First-principles data

1. Ga₂GeS (space group I4̄2d, tetragonal): r2SCAN meta-GGA Frohlich coupling strength for holes 0.468, E_bind of the hole polaron 17 meV, effective mass of the hole polaron 0.73 m_0
2. copper indium sulfide (CuInS₂) (space group R3m, rhombohedral): HSE06+SOC S_undoped(300 K) with DOS scattering -96 uV/K, S_undoped(600 K) with DOS scattering -83 uV/K, S_undoped(900 K) with DOS scattering -79 uV/K
3. Mg₂Ir₂In (space group P4/mbm, tetragonal): r2SCAN meta-GGA electric field gradient (EFG) Vzz at iridium nuclei 9.58 ×10²¹ V/m², Ir quadrupolar asymmetry parameter ηQ 0.02
4. Sc₆MoO₁₂ (space group R3̄, rhombohedral), Scᵢ center: r2SCAN with HSE06 band edges (remark: further charges may be stable) double donor level (+1/+2) below Ec 0.31 eV
5. Ag₂CuAsO₄ (space group P1, triclinic), Mg_Cu center, Δμ at the growth limit of lowest defect ΔHf: r2SCAN with HSE06 band edges (remark: further charges may be stable) ΔEf(q = +1) with the Fermi energy at the VBM 0.07 eV
6. Ti₃CoIr₂ (space group P4/mmm, tetragonal), 193Ir nuclear gamma resonance (NGR) spectrum: r2SCAN meta-GGA Ir Mössbauer ΔEQ -0.20 mm/s, electric field gradient (EFG) Vzz at iridium nuclei -1.30 ×10²¹ V/m², Ir quadrupolar asymmetry parameter ηQ 0.00
7. Ti₁₂NiIn₃ (space group P4/mmm, tetragonal): r2SCAN meta-GGA distance to the convex hull 38 meV atom⁻¹, cohesive energy 4.42 eV atom⁻¹, electronic DOS g(EF) 0.49 per eV per atom, band value of the electronic specific heat coefficient 18.6 mJ/(mol K²), calculated density 5.70 g/cm3
8. Ag₂MnInS₄ (space group I4̄, tetragonal): r2SCAN+SOC MAE per unit volume -0.14 MJ/m³, MAE -0.16 meV per magnetic atom